DFT results

DFT (r2SCAN) run on (10-11) ruthenium grain boundary with carbon atoms occupying interstices 1 and 3 finished: segregation energy per point defect = -0.453 eV, boundary energy γ = -0.53 J m⁻², grain boundary expansion = 1.04 angstrom, specific GB resistivity γ = 0.979 fΩ m²
PET-MAD (a learned potential) run on 2-fold supercell of a Σ3(112) molybdenum boundary whose tight-site atom is replaced by S finished: segregation energy per point defect = -0.778 eV, boundary energy γ = 0.0737 J m⁻², grain boundary expansion = 0.511 angstrom
HSE06 (VASP, free layers: 2, layers: 6) run on O-covered Hf(0001) under a strain of +1.5% (remark: may be unconverged) finished: work function change at 1/4 ML = -0.48 eV
r2SCAN (our DFT code, free layers: 2, layers: 4) run on oxygen on Ir(111) finished: adsorption energy ΔE_O at θ = 1/4 ML = -1.82 eV, O adsorption energy (θ = 1/4 → 1/2 ML) = -1.50 eV, oxygen adsorption energy for the coverage step from 1/2 to 1 ML = -0.577 eV, work function change at 1/4 ML = 0.08 eV
r2SCAN (our DFT code) run on O adlayer on a monolayer Pd film atop Os on the Ru(0001) substrate finished: adsorption energy ΔE_O at θ = 1/4 ML = -0.975 eV, O adsorption energy (θ = 1/4 → 1/2 ML) = -0.0468 eV, oxygen adsorption energy for the coverage step from 1/2 to 1 ML = 1.15 eV, work function change at 1/4 ML = 1.13 eV, perpendicular O vibrational frequency at 1/4 ML = 449 cm^-1
the mean of r2SCAN and BEEF-vdW run on oxygen on Re(0001) (remark: may be unconverged) finished: work function change at 1/4 ML = 0.15 eV
r2SCAN (our DFT code, relaxing) run on Σ11(332) GB in Cu with interstitial O (site 2) and substitutional S (compressed site) finished: segregation energy per point defect = -0.575 eV, boundary energy γ = 0.156 J m⁻², grain boundary expansion = 0.969 angstrom, specific GB resistivity γ = 0.7428 fΩ m²
PET-MAD (a learned potential) run on O-Si(IV)-O hopping route for platinum at the Si(001)/SiO2 boundary strained to -3.0% (structure A, around site #16, 140° and 162° Si-O-Si angles) finished: ΔEf referenced to the same atom in the Si crystal = 3.11 eV, diffusion barrier = 3.02 eV
PET-MAD (a learned potential) run on Σ17(530) grain boundary in Mo with O at interstitial site 3 finished: segregation energy per point defect = -2.22 eV, boundary energy γ = 0.558 J m⁻², grain boundary expansion = 0.349 angstrom
HSE06 + SOC run on Al for Ge in plane 3 (site 3, with 3 Ge and 1 Si as neighbours) at a contact of amorphous Ti0.33(Si,Ge)0.67 on Si0.5Ge0.5, sample 4 finished: E_seg (bulk → site) = -1.04 eV, ΔSBH for electrons = 0.520 eV
r2SCAN (our DFT code) run on oxygen on the (111) face of copper finished: adsorption energy ΔE_O at θ = 1/4 ML = -1.78 eV, perpendicular O vibrational frequency at 1/4 ML = 476 cm^-1
PET-MAD (a learned potential, unrelaxed) run on B for Si in plane 5 (site 1, with 4 Si as neighbours) at a contact of amorphous Ti0.50Si0.50 on Si, sample 10 finished: E_seg (bulk → site) = 0.000853 eV